First-principles data

AgNi3Al4 (P4/mmm); GGA-PBEsol; enthalpy of formation -0.50 eV per atom
In2Ga2P3As (R3m); MS0; enthalpy of formation -0.30 eV per atom